Q: What does LDA give for SrVO3 in P21/m?
A: The magnetization M is 0.20 μB per atom.

Q: What does LDA give for the (001) facet of Cr2As in P4/nmm, no. 129 (6.2 Å thick layer)?
A: The magnetization M is 0.33 μB per atom.

Q: What does HISS give for FeIr2Pd in R3m, no. 160?
A: The magnetization M is 1.33 μB per atom.

Q: What does AM05 give for Cu3Nb2O8 in P-1 (remark: not the ground state)?
A: The magnetization M is 0.13 μB per atom.

Q: What does r2SCAN give for Fe4CoGa in Cm, no. 8?
A: The magnetization M is 2.06 μB per atom.

Q: What does PBEsol give for Sc3Al5Ir4Co2Ni2 in Pm, no. 6?
A: The magnetization M is 0.07 μB per atom.

Task: estimate the PBEsol result for LiSr2RuO6 in I4/m, no. 87.
Answer: magnetization M 0.03 μB per atom

Task: estimate the PBEsol result for ScTi3Co4Ni4 in Cm, no. 8.
Answer: magnetization M 0.08 μB per atom

Task: estimate the r2SCAN result for the (11-20) facet of RbMgCrBr6 in P312, no. 149 (10.0 Å thick layer).
Answer: magnetization M 0.33 μB per atom

Task: estimate the r2SCAN result for a thin film exposing the (001) face of CoNi (film thickness ca. 8 Å, Miller–Bravais indices {10-11} in the hexagonal parent, Fe substitution at the outermost Co positions).
Answer: magnetization M 1.54 μB per atom

Q: What does PBEsol give for the (110) facet of Zr2TaFe in P4mm, no. 99 (8.8 Å thick layer)?
A: The magnetization M is 0.00 μB per atom.

Task: estimate the WC result for MoBiF6 in R-3, no. 148.
Answer: magnetization M 0.38 μB per atom